compound	space group	system	theory	remark	result
cubic Y2O3	Ia-3	La migration by the vacancy mechanism, path: the lowest for long-range travel, on Y's site, paired with a vacancy of Y, charge -3	hybrid DFT (HSE06)	not checked against measurements	migration barrier 2.84 eV
wurtzite GaN	P6$_{3}$mc	iron–zinc defect pair (FeGa–ZnGa), net spin moment: 4 μB for charge 0, 5 μB for charge -1, metastable defect configuration for charge 0	DFT (r2SCAN)	such energies were too low in their lab check	vertical emission energy if radiative (electron capture at charge 0) 1.35 eV; vertical photoionization energy (electron release from charge -1) 2.09 eV; vertical emission energy if radiative (hole capture at charge -1) 0.27 eV; vertical photoionization energy (hole release from charge 0) 1.02 eV
the gas-phase dissociative electron attachment e⁻ + Ti(NMe2)3(OSiH3) → Ti(NMe2)3 + SiH3O⁻	-	-	ωB97M-V//ωB97X-D3(BJ)	not checked against measurements	thermochemical threshold energy at 0 K 2.07 eV
non-crystalline In–Ga–Zn oxide with [In]:[Ga]:[Zn] = 3:1:2	-	O atom (of a hydroxyl; neighbours Zn at 1.92 Å (which has 4 O), In at 2.18 Å (7 O), In at 2.57 Å (6 O); H at 0.993 Å; 0.99 Å from the defect) at an O vacancy holding two H (charge +2; as one H on metal and a hydroxyl; the missing O was bonded to 1 In and 2 Zn; nearest metals Zn at 1.9 Å, Zn at 2.0 Å, In at 2.1 Å, In at 3.3 Å and Ga at 3.4 Å)	HSE06 on r2SCAN geometries	such values missed their lab check; a learned potential made the glass; the sign means little, as η is near 1	quadrupole coupling C_Q of ¹⁷O -4.93 MHz; field-gradient asymmetry η 0.96